DFT results

Crystal & Space group & Case & Theory & Remark & Calculated bandgap energy [eV] \\
\hline
SrMg$_2$As$_2$ & C2/m & - & HSE06 & - & 1.95 \\
Hf$_2$TiSiC$_4$ & P3m1 & - & mTASK & - & 1.53 \\
CaMgZn$_2$In & I$\bar{4}$m2 & fixed CaMgZn$_2$Al cell & r2SCAN & - & 0.00 \\
SnGe & P-3m1 & +1.6% biaxial strain in the (0001) plane & HSE06 & - & 0.00 \\
Cs$_2$H$_2$FBr$_3$ & Fmm2 & - & optB88-vdW & - & 4.18 \\
Al8P3As4Sb & Pm & - & PBEsol & - & 0.62 \\
GaB$_2$NAs$_2$ & P3m1 & - & rSCAN & - & 0.25 \\
PdAuSn & F$\bar{4}$3m & - & HSE06 & - & 0.00 \\
NiAuIn & Imma & - & r²SCAN+rVV10 & - & 0.00 \\
Ca$_2$SbI & R$\bar{3}$m & fixed Pb$_2$SbI cell & LDA & - & 1.02 \\
VPtS3Te & P3m1 & - & HSE06 & - & 0.00 \\
Ba$_2$Ag$_2$SeTeBr$_2$ & P4mm & - & MN12-L & - & 1.36 \\
In$_3$GaTe$_2$SeS & Cm & - & evGW@r²SCAN & - & 1.52 \\
YScGa$_2$N$_4$ & P4/mmm & fixed YScIn$_2$N$_4$ cell & PBEsol & - & 0.00 \\
La$_2$AsTe & P4/mmm & - & PBEsol & - & 0.00 \\
C11b Zr$_2$Pd & - & - & LDA & doubtful: the cell isn't fully relaxed & 0.00 \\